* calcium molybdenum fluoride CaMoF5 in C2/c: r2SCAN+U average electron effective mass 1.40 m_e
* Cs8Br3Cl4F in C2/m: r2SCAN+rVV10 average Bader volume of Cs 40.1 Å^3, average Bader volume of Br 46.0 Å^3, average Bader volume of Cl 40.1 Å^3, average Bader volume of F 23.8 Å^3
* intermetallic TiPd2Au3 in P2_1/m: r2SCAN meta-GGA heat of formation -0.37 eV atom⁻¹
* Hf4GeN2 in Cmcm: r2SCAN meta-GGA absorption cross section per unit volume of a small sphere in water from 400 to 700 nm 17 μm²/μm³, absorption cross section per unit volume of a small sphere in water from 700 to 1350 nm 5.1 μm²/μm³